Relaxed structures from a DFT study of these cases:
- an S vacancy with added 2 F near the interface of amorphous Al2O3 on monolayer MoS2
- an S vacancy near the interface of amorphous Al2O3 on monolayer MoS2

They can include metastable forms and reference structures, such as a clean host or a free molecule. Learned potentials proposed many of the starting structures, and made any amorphous part.

A periodic cell (Al60F2H8Mo16O94S31, charge -2), relaxed in r2SCAN+rVV10:
211
Lattice="12.6898 0 0 0 10.9897 0 0 0 19.6064" pbc="T T T"
S 3.693 1.655 1.533
S 3.701 7.115 1.54
S 2.065 9.914 1.481
S 5.337 9.921 1.464
S 0.474 1.662 1.618
S 6.881 1.66 1.555
S 10.026 1.652 1.581
S 2.085 4.412 1.586
S 5.289 4.408 1.581
S 8.445 4.396 1.6
S 11.614 4.398 1.587
S 0.543 7.099 1.577
S 6.832 7.091 1.603
S 10.014 7.124 1.603
S 8.453 9.875 1.567
S 11.581 9.868 1.581
Mo 3.709 9.017 2.904
Mo 2.102 0.725 3.082
Mo 5.284 0.724 3.077
Mo 8.44 0.719 3.125
Mo 11.605 0.713 3.135
Mo 3.689 3.466 3.112
Mo 6.865 3.46 3.146
Mo 2.159 6.218 3.143
Mo 11.633 6.222 3.14
Mo 0.523 8.961 3.091
Mo 6.844 8.972 3.1
Mo 10.022 8.965 3.146
Mo 0.506 3.48 3.156
Mo 10.033 3.482 3.151
Mo 5.215 6.206 3.158
Mo 8.426 6.208 3.168
S 3.694 1.613 4.64
F 3.68 6.672 4.588
S 2.183 9.796 4.575
S 5.205 9.825 4.604
S 0.524 1.614 4.688
S 6.843 1.609 4.686
S 10.029 1.633 4.685
S 2.114 4.383 4.686
S 5.263 4.364 4.691
S 8.44 4.376 4.725
S 11.623 4.416 4.691
S 10.034 7.136 4.701
S 0.571 7.152 4.682
S 6.795 7.161 4.701
S 8.418 9.876 4.687
S 11.639 9.866 4.681
H 1.993 10.759 6.552
H 8.091 7.417 6.889
O 11.294 3.337 7.287
H 8.997 0.52 7.353
H 3.263 2.184 7.389
O 2.295 2.458 7.483
O 2.089 10.768 7.516
O 4.905 2.078 7.72
O 11.493 6.382 7.687
O 8.396 7.006 7.712
O 0.48 8.682 7.729
O 10.408 9.092 7.711
O 9.344 1.314 7.78
O 6.231 10.139 7.797
O 12.277 0.54 7.86
O 6.633 4.663 7.928
Al 11.065 1.824 7.998
O 0.924 5.111 8.036
Al 11.875 4.684 8.146
O 3.812 4.779 8.051
O 2.428 7.266 8.127
F 3.938 9.229 8.139
Al 0.585 6.911 8.219
Al 10.13 7.461 8.167
Al 2.18 9.056 8.207
Al 11.88 9.79 8.228
Al 5.272 3.683 8.323
Al 5.705 0.667 8.425
Al 1.289 1.197 8.379
Al 2.196 3.973 8.464
O 5.544 7.212 8.511
Al 7.022 6.174 8.598
Al 3.902 6.453 8.654
Al 5.623 9.007 9.01
O 7.009 1.453 9.306
O 0.576 2.65 9.322
Al 8.785 1.578 9.531
O 10.689 1.952 9.762
O 2.264 0.883 9.87
O 11.525 4.631 9.891
O 10.047 7.113 9.872
O 0.096 7.179 9.949
O 4.914 0.068 9.952
O 1.983 9.353 9.974
O 11.978 9.896 10.031
O 2.759 3.692 10.13
O 9.333 0.045 10.247
O 5.357 3.609 10.156
O 7.524 6.222 10.311
O 6.89 9.198 10.326
O 3.676 6.201 10.436
Al 3.29 10.536 10.457
O 4.465 8.727 10.622
Al 1.807 2.363 10.741
O 8.249 2.848 10.701
Al 11.871 3.014 10.703
Al 11.438 6.225 10.709
Al 11.076 0.232 10.838
Al 6.473 2.343 10.798
Al 0.466 8.705 10.838
Al 4.009 4.539 11.09
Al 8.187 10.07 11.102
Al 8.893 7.149 11.288
O 12.446 1.223 11.432
Al 3.374 7.627 11.481
Al 5.641 9.974 11.54
Al 6.782 5.708 11.802
O 9.204 8.823 11.822
O 7.046 0.224 11.944
O 0.607 3.327 11.852
O 1.702 7.923 12.044
O 10.672 3.451 12.141
O 10.147 6.12 12.061
Al 8.924 3.289 12.222
O 3.885 10.467 12.179
O 2.553 1.791 12.34
O 5.262 5.069 12.333
O 12.512 5.735 12.277
O 12.02 8.44 12.337
O 5.928 2.403 12.52
O 2.856 4.495 12.617
O 10.571 10.84 12.563
O 7.662 4.417 12.709
O 7.713 6.882 12.747
Al 0.66 1.701 12.923
Al 1.006 4.533 13.116
Al 10.963 4.944 13.114
Al 0.441 7.212 13.139
O 6.16 9.114 13.068
Al 10.527 9.131 13.05
O 8.784 1.878 13.232
O 3.987 7.275 13.163
Al 3.065 0.118 13.548
Al 7.042 1.301 13.541
O 1.295 0.132 13.695
Al 10.286 1.121 13.716
Al 3.126 2.869 13.703
Al 6.026 3.898 13.721
Al 3.443 5.727 13.916
Al 4.829 8.572 14.032
O 11.947 1.651 14.134
Al 8.087 5.78 14.087
O 1.568 5.996 14.119
O 1.414 3.009 14.242
O 9.598 4.787 14.296
O 12.16 4.454 14.382
O 4.281 4.013 14.525
O 9.434 8.67 14.469
O 3.734 1.399 14.588
O 12.066 7.217 14.688
Al 7.425 9.214 14.679
O 3.588 9.708 14.702
O 6.913 10.973 14.748
O 6.793 2.658 14.794
O 6.534 5.326 14.79
O 11.647 9.832 14.928
Al 0.22 0.035 15.065
O 9.738 0.514 15.231
Al 12.546 2.915 15.438
O 5.942 8.359 15.386
Al 12.663 5.718 15.723
O 3.72 6.114 15.659
O 8.436 6.6 15.71
Al 10.067 7.221 15.774
Al 12.498 8.461 15.991
Al 9.992 9.879 16.022
Al 9.835 4.416 16.051
O 1.133 9.675 16.07
O 0.472 1.352 16.267
Al 4.062 1.504 16.323
O 10.752 2.902 16.281
Al 2.869 9.668 16.304
Al 4.246 4.528 16.384
O 10.928 5.752 16.416
O 8.197 9.678 16.375
Al 7.031 0.089 16.595
Al 6.933 2.818 16.564
O 0.59 4.205 16.583
Al 7.013 5.566 16.558
Al 9.802 1.469 16.702
O 3.278 3.026 16.744
O 0.926 7.055 16.654
O 8.254 4.187 16.775
O 10.855 8.426 16.782
O 5.696 1.378 16.853
Al 2.656 6.758 16.939
O 5.812 4.166 17.015
O 2.992 0.273 17.119
O 8.103 1.51 17.122
Al 5.514 8.177 17.078
O 3.601 8.294 17.173
O 10.509 0.061 17.504
Al 1.957 3.841 17.592
O 6.239 6.747 17.592
O 5.916 9.862 17.624
Al 1.37 0.845 17.668
O 2.915 5.272 17.846
H 11.293 10.897 18.064
H 5.408 10.288 18.325
O 1.549 2.41 18.58
O 0.337 10.81 18.576
H 0.624 10.262 19.311
H 1.041 2.391 19.417

A periodic cell (Al60F2H8Mo16O94S31, charge -4), relaxed in r2SCAN+rVV10:
211
Lattice="12.6898 0 0 0 10.9897 0 0 0 19.6064" pbc="T T T"
S 3.512 7.233 1.303
S 1.922 4.47 1.398
S 0.286 7.309 1.368
S 3.569 1.79 1.502
S 6.717 1.799 1.515
S 9.878 1.776 1.527
S 8.291 4.533 1.53
S 11.45 4.521 1.478
S 9.838 7.295 1.5
S 5.106 10.005 1.543
S 8.276 10.024 1.525
S 11.441 10.033 1.515
S 0.351 1.759 1.56
S 5.16 4.639 1.562
S 6.674 7.257 1.563
S 2.096 9.977 1.579
Mo 1.905 6.37 2.798
Mo 0.359 3.624 3.04
Mo 3.528 3.65 3.019
Mo 11.467 6.38 3.003
Mo 0.364 9.075 3.008
Mo 1.977 0.897 3.07
Mo 5.132 0.91 3.072
Mo 8.288 0.865 3.082
Mo 11.47 0.855 3.086
Mo 6.734 3.612 3.095
Mo 9.889 3.622 3.069
Mo 8.319 6.345 3.086
Mo 4.964 6.546 3.093
Mo 3.668 8.819 3.091
Mo 6.717 9.113 3.102
Mo 9.879 9.118 3.078
S 1.978 4.66 4.518
S 0.467 7.252 4.521
S 2.035 9.928 4.546
S 0.387 1.796 4.636
S 3.55 1.833 4.598
S 9.89 1.785 4.624
S 8.314 4.529 4.647
S 5.08 4.626 4.598
S 11.489 4.578 4.577
S 9.919 7.281 4.619
S 5.123 10.044 4.645
S 11.512 9.997 4.615
S 6.709 1.787 4.659
S 6.736 7.282 4.679
S 8.3 10.025 4.653
F 3.963 7.51 4.778
H 2.011 10.671 6.55
H 8.176 7.175 6.796
H 8.868 1.188 7.023
O 11.405 3.304 7.277
H 3.277 2.137 7.375
O 2.319 2.417 7.507
O 2.129 10.717 7.52
O 11.549 6.345 7.711
O 8.446 6.903 7.693
O 9.39 1.379 7.807
O 4.917 2.009 7.783
O 0.522 8.645 7.775
O 10.446 9.036 7.759
O 12.314 0.498 7.887
O 6.252 10.08 7.883
Al 11.125 1.808 7.991
O 6.682 4.574 7.97
O 3.857 4.727 8.085
Al 11.936 4.652 8.143
O 0.981 5.081 8.09
Al 0.629 6.878 8.236
O 2.475 7.231 8.155
Al 10.164 7.402 8.157
Al 2.223 9.021 8.226
F 3.978 9.207 8.228
Al 11.911 9.748 8.24
Al 5.305 3.618 8.343
Al 1.329 1.142 8.38
Al 5.725 0.607 8.479
Al 2.242 3.926 8.479
O 5.591 7.138 8.54
Al 7.075 6.098 8.593
Al 3.94 6.402 8.664
Al 5.687 8.909 9.044
O 7.05 1.407 9.316
O 0.619 2.592 9.353
Al 8.821 1.531 9.532
O 10.742 1.888 9.77
O 2.305 0.826 9.881
O 11.566 4.577 9.895
O 10.076 7.05 9.872
O 0.135 7.132 9.977
O 2.035 9.297 10.012
O 4.969 0.1 10.072
O 12.022 9.853 10.055
O 2.797 3.645 10.153
O 5.394 3.558 10.187
O 9.372 0.002 10.258
O 7.566 6.168 10.315
O 6.94 9.139 10.37
O 3.718 6.163 10.458
Al 3.339 10.493 10.486
O 4.527 8.69 10.644
O 8.284 2.785 10.723
Al 11.921 2.961 10.704
Al 11.472 6.171 10.707
Al 11.117 0.194 10.841
Al 1.851 2.306 10.753
Al 6.498 2.272 10.813
Al 0.505 8.66 10.856
Al 4.048 4.496 11.105
Al 8.242 10.022 11.122
Al 8.935 7.099 11.292
O 12.489 1.172 11.455
Al 3.414 7.596 11.495
Al 5.689 9.939 11.569
Al 6.825 5.647 11.804
O 9.26 8.77 11.834
O 0.649 3.276 11.871
O 7.109 0.172 11.981
O 10.713 3.402 12.148
O 10.189 6.069 12.07
O 1.74 7.87 12.07
Al 8.966 3.235 12.233
O 3.904 10.38 12.221
O 12.551 5.682 12.295
O 2.6 1.741 12.357
O 5.304 5.022 12.351
O 12.064 8.397 12.365
O 5.969 2.348 12.544
O 2.897 4.45 12.636
O 10.604 10.799 12.575
O 7.706 4.365 12.719
O 7.754 6.828 12.748
Al 0.701 1.655 12.941
Al 1.048 4.482 13.134
Al 11.008 4.891 13.125
O 6.201 9.072 13.102
Al 10.572 9.092 13.073
Al 0.478 7.159 13.157
O 4.029 7.234 13.18
O 8.83 1.838 13.263
Al 3.102 0.065 13.581
Al 7.089 1.257 13.571
O 1.332 0.086 13.709
Al 10.329 1.073 13.739
Al 3.169 2.819 13.724
Al 6.061 3.851 13.742
Al 3.484 5.683 13.936
O 11.987 1.606 14.15
Al 8.131 5.731 14.092
O 1.605 5.946 14.135
Al 4.864 8.53 14.061
O 1.456 2.956 14.259
O 9.642 4.736 14.307
O 12.202 4.397 14.4
O 4.316 3.967 14.547
O 9.466 8.631 14.482
O 3.773 1.352 14.612
O 12.097 7.157 14.708
Al 7.458 9.177 14.71
O 3.628 9.665 14.733
O 6.836 2.616 14.812
O 6.576 5.284 14.792
O 6.952 10.934 14.781
O 11.68 9.775 14.931
Al 0.262 10.959 15.08
O 9.781 0.466 15.253
O 5.973 8.337 15.424
Al 12.593 2.855 15.466
Al 0.016 5.655 15.748
O 3.759 6.076 15.671
O 8.481 6.55 15.712
Al 10.113 7.163 15.784
Al 12.539 8.399 16.013
O 1.177 9.6 16.045
Al 10.03 9.826 16.039
Al 9.873 4.36 16.065
O 0.505 1.279 16.282
O 10.79 2.847 16.298
Al 2.905 9.618 16.334
Al 4.09 1.454 16.357
Al 4.258 4.486 16.43
O 10.967 5.694 16.432
O 8.237 9.633 16.397
Al 7.06 0.037 16.638
Al 6.965 2.765 16.585
O 0.639 4.147 16.606
Al 7.044 5.51 16.564
Al 9.843 1.414 16.733
O 0.965 6.994 16.67
O 3.305 2.972 16.774
O 8.288 4.136 16.777
O 10.893 8.372 16.79
O 5.732 1.33 16.865
O 5.843 4.116 17.012
Al 2.699 6.713 16.966
O 3.015 0.223 17.125
O 8.141 1.459 17.14
Al 5.549 8.133 17.121
O 3.64 8.244 17.187
O 10.564 0.001 17.507
O 6.274 6.689 17.585
Al 1.392 0.775 17.703
Al 1.987 3.782 17.66
O 5.958 9.808 17.68
O 2.976 5.21 17.834
H 11.307 10.811 18.115
H 5.586 10.153 18.506
O 1.54 2.333 18.585
O 0.41 10.648 18.55
H 1.05 2.314 19.449
H 0.685 10.235 19.378

A periodic cell (Al60F2H8Mo16O94S31, charge -1, net moment 1 μB), relaxed in r2SCAN+rVV10:
211
Lattice="12.6898 0 0 0 10.9897 0 0 0 19.6064" pbc="T T T"
S 2.089 9.818 1.508
S 5.343 9.825 1.501
S 10.041 1.55 1.596
S 0.498 1.573 1.632
S 3.711 1.561 1.561
S 6.893 1.562 1.583
S 2.1 4.309 1.591
S 5.312 4.303 1.58
S 8.462 4.293 1.609
S 11.63 4.295 1.593
S 0.545 7.009 1.567
S 3.716 7.037 1.555
S 6.864 7.003 1.595
S 10.028 7.034 1.599
S 8.461 9.78 1.589
S 11.603 9.776 1.592
Mo 3.725 8.934 2.972
Mo 2.118 0.635 3.109
Mo 5.301 0.63 3.114
Mo 8.456 0.624 3.149
Mo 11.626 0.621 3.148
Mo 3.706 3.389 3.128
Mo 2.143 6.12 3.123
Mo 5.266 6.108 3.136
Mo 11.641 6.131 3.138
Mo 0.535 8.854 3.108
Mo 6.86 8.859 3.128
Mo 0.529 3.397 3.171
Mo 6.877 3.374 3.164
Mo 10.05 3.383 3.162
Mo 8.448 6.116 3.171
Mo 10.038 8.866 3.155
F 3.699 6.772 4.443
S 2.169 9.723 4.606
S 5.241 9.746 4.647
S 0.539 1.536 4.702
S 3.707 1.536 4.666
S 6.863 1.527 4.71
S 10.052 1.539 4.702
S 2.135 4.318 4.701
S 5.277 4.296 4.704
S 8.461 4.286 4.734
S 11.636 4.328 4.697
S 0.573 7.042 4.681
S 6.82 7.04 4.703
S 10.049 7.039 4.709
S 8.439 9.774 4.707
S 11.652 9.769 4.693
H 1.956 10.8 6.558
O 11.271 3.357 7.283
H 8.005 8.009 7.29
H 9.027 0.481 7.408
H 3.268 2.224 7.373
O 2.305 2.49 7.481
O 2.09 10.799 7.514
O 4.963 2.143 7.663
O 11.473 6.406 7.672
O 8.34 7.212 7.732
O 0.475 8.705 7.703
O 10.405 9.133 7.693
O 6.296 10.171 7.717
O 12.283 0.568 7.846
O 9.333 1.323 7.773
O 6.631 4.769 7.895
Al 11.061 1.841 7.998
O 3.805 4.831 8.04
O 0.91 5.131 8.013
F 3.934 9.215 8.049
Al 11.861 4.706 8.138
O 2.411 7.285 8.125
Al 0.578 6.933 8.212
Al 10.125 7.503 8.166
Al 2.176 9.077 8.196
Al 11.885 9.819 8.219
Al 5.736 0.705 8.348
Al 5.284 3.759 8.281
Al 1.3 1.223 8.388
Al 2.195 4.01 8.464
O 5.517 7.297 8.533
Al 7.001 6.282 8.589
Al 3.896 6.505 8.668
Al 5.581 9.138 8.998
O 6.991 1.458 9.332
O 0.582 2.673 9.313
Al 8.781 1.593 9.53
O 10.69 1.964 9.759
O 4.886 10.922 9.753
O 2.289 0.915 9.872
O 11.524 4.647 9.881
O 10.059 7.135 9.863
O 0.098 7.2 9.939
O 1.974 9.384 9.958
O 11.975 9.916 10.017
O 2.758 3.726 10.13
O 5.355 3.666 10.11
O 9.324 0.06 10.237
O 7.529 6.258 10.297
O 6.868 9.213 10.316
O 3.656 6.227 10.444
Al 3.299 10.543 10.453
Al 1.81 2.39 10.737
O 8.263 2.902 10.666
Al 11.871 3.03 10.697
Al 11.44 6.241 10.701
O 4.421 8.742 10.708
Al 11.074 0.249 10.829
Al 6.488 2.448 10.758
Al 0.463 8.727 10.829
Al 4.005 4.576 11.087
Al 8.179 10.078 11.089
Al 8.9 7.165 11.276
O 12.453 1.238 11.417
Al 3.358 7.611 11.531
Al 5.653 9.928 11.587
O 0.604 3.346 11.842
Al 6.791 5.741 11.785
O 9.202 8.838 11.805
O 7.041 0.178 11.973
O 10.142 6.125 12.044
O 10.674 3.462 12.134
O 1.688 7.948 12.059
Al 8.927 3.306 12.207
O 3.961 10.608 12.155
O 2.551 1.828 12.334
O 5.281 5.079 12.295
O 12.505 5.755 12.265
O 12.002 8.46 12.317
O 5.958 2.419 12.474
O 10.57 10.86 12.548
O 2.837 4.545 12.633
O 7.667 4.438 12.697
O 7.722 6.898 12.743
Al 0.66 1.714 12.911
Al 10.515 9.156 13.041
Al 0.98 4.55 13.11
Al 10.953 4.959 13.105
Al 0.402 7.238 13.133
O 6.15 9.07 13.097
O 8.781 1.885 13.203
O 3.952 7.26 13.237
Al 3.086 0.151 13.543
Al 7.043 1.294 13.518
O 1.311 0.149 13.682
Al 10.287 1.138 13.704
Al 3.111 2.89 13.688
Al 6.056 3.91 13.67
Al 3.349 5.747 13.979
O 11.953 1.659 14.124
Al 8.084 5.799 14.086
O 1.51 6.023 14.141
Al 4.823 8.56 14.074
O 1.41 3.034 14.235
O 9.594 4.806 14.29
O 12.147 4.464 14.367
O 4.313 4.012 14.468
O 9.415 8.71 14.458
O 3.71 1.438 14.609
O 12.007 7.234 14.674
Al 7.423 9.216 14.69
O 3.587 9.729 14.69
O 6.898 10.977 14.744
O 6.793 2.668 14.769
O 6.526 5.336 14.797
O 11.65 9.847 14.906
Al 0.22 0.058 15.047
O 9.734 0.528 15.217
Al 12.556 2.934 15.432
O 5.935 8.355 15.418
Al 12.671 5.738 15.707
O 8.443 6.629 15.698
Al 10.094 7.226 15.748
O 3.603 5.994 15.772
Al 9.861 4.424 16.038
Al 12.487 8.488 15.975
Al 9.975 9.889 16.009
O 1.123 9.713 16.083
Al 4.378 4.46 16.235
O 0.473 1.37 16.256
Al 4.046 1.545 16.345
O 10.765 2.908 16.271
Al 2.862 9.68 16.296
O 10.938 5.761 16.417
O 8.183 9.695 16.384
Al 6.966 2.83 16.54
Al 7.019 0.104 16.586
O 0.609 4.225 16.554
Al 7.052 5.594 16.568
O 0.897 7.106 16.625
Al 9.808 1.48 16.688
O 5.691 1.405 16.846
O 3.315 3.123 16.783
O 8.282 4.202 16.761
O 10.846 8.448 16.769
O 5.863 4.177 17.029
O 2.991 0.295 17.125
O 8.107 1.52 17.11
Al 2.592 6.75 17.06
Al 5.509 8.187 17.107
O 3.588 8.293 17.165
O 10.506 0.073 17.496
Al 1.954 3.929 17.627
O 6.259 6.761 17.611
O 5.898 9.886 17.635
Al 1.359 0.865 17.659
H 11.291 10.909 18.052
O 2.631 5.415 18.159
H 5.323 10.353 18.25
O 1.549 2.437 18.561
O 0.344 10.861 18.627
H 0.642 10.154 19.201
H 1.045 2.422 19.394

A periodic cell (Al60F2H8Mo16O94S31, charge -4), relaxed in r2SCAN+rVV10:
211
Lattice="12.6898 0 0 0 10.9897 0 0 0 19.6064" pbc="T T T"
S 3.742 7.214 1.359
S 5.378 9.969 1.432
S 3.726 1.71 1.524
S 6.917 1.703 1.546
S 2.094 9.966 1.458
S 0.518 1.7 1.626
S 10.068 1.679 1.576
S 8.487 4.436 1.596
S 11.652 4.435 1.585
S 2.12 4.474 1.596
S 5.325 4.472 1.598
S 0.639 7.1 1.613
S 6.811 7.083 1.639
S 10.053 7.17 1.571
S 8.488 9.898 1.555
S 11.622 9.892 1.584
Mo 3.744 9.036 2.851
Mo 8.472 0.744 3.112
Mo 11.647 0.738 3.135
Mo 2.147 0.759 3.081
Mo 5.315 0.763 3.062
Mo 3.726 3.509 3.114
Mo 6.925 3.492 3.14
Mo 10.071 3.515 3.143
Mo 2.406 6.309 3.139
Mo 11.637 6.264 3.132
Mo 0.575 8.997 3.082
Mo 6.869 9.005 3.078
Mo 10.056 8.989 3.141
Mo 0.523 3.516 3.154
Mo 8.501 6.249 3.157
Mo 5.043 6.289 3.156
S 3.734 1.655 4.633
S 0.666 7.15 4.646
S 2.237 9.82 4.559
S 5.232 9.851 4.567
S 0.567 1.647 4.686
S 6.878 1.64 4.675
S 10.065 1.658 4.676
S 2.15 4.42 4.699
S 5.304 4.395 4.705
S 8.482 4.418 4.71
S 11.655 4.46 4.677
S 6.786 7.16 4.662
S 10.071 7.185 4.723
S 8.439 9.899 4.67
S 11.685 9.887 4.674
F 3.718 6.703 4.831
H 2.04 10.732 6.553
H 8.137 7.146 6.775
H 8.798 1.17 7.038
O 11.345 3.324 7.295
H 3.245 2.157 7.394
O 2.284 2.436 7.515
O 2.083 10.748 7.527
O 11.505 6.365 7.711
O 8.402 6.92 7.686
O 9.323 1.401 7.809
O 4.871 2.041 7.783
O 0.473 8.673 7.771
O 10.396 9.062 7.754
O 12.261 0.524 7.886
O 6.196 10.115 7.872
Al 11.059 1.822 7.986
O 6.646 4.6 7.973
Al 11.891 4.672 8.148
O 3.817 4.757 8.077
O 0.935 5.102 8.083
O 2.425 7.257 8.15
Al 10.118 7.425 8.145
Al 0.582 6.901 8.222
Al 2.173 9.045 8.22
F 3.93 9.222 8.204
Al 11.861 9.774 8.235
Al 5.263 3.65 8.336
Al 1.274 1.173 8.381
Al 5.673 0.638 8.481
Al 2.205 3.957 8.466
O 5.546 7.167 8.531
Al 7.03 6.128 8.59
Al 3.893 6.432 8.653
Al 5.634 8.939 9.033
O 6.995 1.434 9.322
O 0.566 2.619 9.352
Al 8.766 1.561 9.534
O 10.687 1.913 9.768
O 2.246 0.854 9.886
O 11.517 4.604 9.896
O 10.027 7.078 9.863
O 0.088 7.16 9.968
O 1.986 9.324 10.004
O 11.972 9.882 10.05
O 4.91 0.125 10.064
O 2.748 3.677 10.145
O 5.345 3.594 10.182
O 9.318 0.03 10.256
O 7.515 6.203 10.312
O 3.669 6.195 10.448
O 6.885 9.173 10.359
Al 3.282 10.523 10.484
O 4.475 8.719 10.634
Al 1.801 2.342 10.747
O 8.233 2.822 10.718
Al 11.869 2.986 10.699
Al 11.424 6.202 10.699
Al 11.064 0.222 10.836
Al 6.448 2.313 10.81
Al 0.454 8.687 10.846
Al 3.997 4.53 11.097
Al 8.185 10.052 11.116
Al 8.886 7.128 11.282
O 12.432 1.202 11.455
Al 3.361 7.628 11.485
Al 5.635 9.97 11.559
Al 6.773 5.684 11.8
O 9.205 8.799 11.824
O 0.598 3.307 11.866
O 7.054 0.202 11.975
O 10.662 3.431 12.145
O 10.139 6.1 12.062
O 1.688 7.902 12.063
Al 8.915 3.27 12.229
O 3.849 10.407 12.218
O 5.251 5.058 12.345
O 12.5 5.715 12.288
O 2.551 1.774 12.353
O 12.011 8.427 12.356
O 5.916 2.382 12.538
O 2.845 4.484 12.628
O 10.55 10.826 12.57
O 7.652 4.399 12.713
O 7.704 6.862 12.743
Al 0.649 1.687 12.935
Al 0.997 4.516 13.125
Al 10.956 4.924 13.116
Al 0.426 7.193 13.15
O 6.147 9.103 13.093
Al 10.516 9.118 13.058
O 3.974 7.269 13.173
O 8.777 1.869 13.253
Al 3.05 0.1 13.577
Al 7.037 1.29 13.562
O 1.281 0.121 13.708
Al 10.278 1.106 13.728
Al 3.117 2.854 13.718
Al 6.01 3.885 13.734
Al 3.432 5.718 13.927
O 11.935 1.639 14.146
Al 8.079 5.765 14.086
O 1.554 5.979 14.13
Al 4.808 8.567 14.052
O 1.405 2.993 14.252
O 9.589 4.769 14.298
O 12.149 4.434 14.392
O 4.266 4.003 14.538
O 9.421 8.659 14.473
O 3.722 1.386 14.607
O 12.05 7.197 14.7
Al 7.405 9.209 14.7
O 3.576 9.702 14.734
O 6.785 2.65 14.803
O 6.524 5.317 14.787
O 6.896 10.966 14.772
O 11.632 9.818 14.938
Al 0.214 0.011 15.082
O 9.725 0.501 15.241
O 5.919 8.369 15.414
Al 12.539 2.895 15.456
Al 12.655 5.695 15.737
O 3.706 6.111 15.664
O 8.428 6.584 15.707
Al 10.059 7.203 15.777
Al 12.488 8.439 16.006
Al 9.982 9.865 16.034
Al 9.821 4.397 16.057
O 1.127 9.64 16.051
O 0.461 1.33 16.277
O 10.737 2.884 16.289
Al 2.854 9.657 16.336
Al 4.039 1.488 16.352
Al 4.211 4.522 16.418
O 10.915 5.732 16.42
O 8.188 9.668 16.383
Al 7.009 0.071 16.626
Al 6.913 2.8 16.576
O 0.585 4.186 16.595
Al 6.994 5.545 16.558
Al 9.788 1.45 16.72
O 0.913 7.032 16.663
O 3.254 3.01 16.759
O 8.237 4.17 16.77
O 10.841 8.407 16.785
O 5.681 1.366 16.857
O 5.793 4.15 17.006
Al 2.646 6.748 16.959
O 2.959 0.264 17.129
O 8.088 1.494 17.13
Al 5.496 8.166 17.111
O 3.587 8.279 17.185
O 10.504 0.04 17.501
Al 1.938 3.821 17.637
O 6.22 6.723 17.578
Al 1.339 0.832 17.704
O 5.907 9.841 17.663
O 2.92 5.247 17.831
H 11.278 10.869 18.078
H 5.599 10.158 18.527
O 0.31 10.73 18.527
O 1.504 2.39 18.593
H 0.534 10.3 19.358
H 1.092 2.353 19.495
